Calculated properties

Crystal, Symmetry, System, Method, Remark, Result
GaAl3P2As2, Amm2, at 4 GPa, DFT (PBEsol), -, "lowest zone-center optical phonon frequency (negative if imaginary) 65.94 cm^-1; lattice thermal conductivity at 300 K, averaged over x, y and z 34.17 W/m-K; average lattice thermal conductivity of the isotopically pure crystal at 300 K 34.68 W/m-K"
BaBi2S4, R-3m, -, r²SCAN+rVV10+SOC, -, formation energy -0.9 eV atom⁻¹
monoclinic YBS3, #12, +2.25% biaxial strain in the (001) plane, HSE06 hybrid DFT, -, lowest zone-center optical phonon frequency (negative if imaginary) 102.2 cm^-1
tetragonal TaMoVCrC2, #99, -2% uniaxial strain along [110], PET-OMat-S (machine-learned potential), -, energy difference ΔE with respect to the unstrained lattice 7.779 meV/atom; uniaxial stress (tension positive) -11.09 GPa
orthorhombic BaSrCd4In2Ga2, #38, -, r2SCAN meta-GGA, -, lowest zone-center optical phonon frequency (negative if imaginary) 42.17 cm^-1
triclinic MgHgSn2As3P, #1, -, PBEsol0+SOC, -, V/N 26 A^3/atom
rhombohedral Zr3SeS2, #155, -, r2SCAN meta-GGA, -, V/N 19 A^3/atom
monoclinic SrN3I, #11, -, r2SCAN meta-GGA, doubtful, hole effective mass m_h* harmonically averaged over directions 0.876 m_0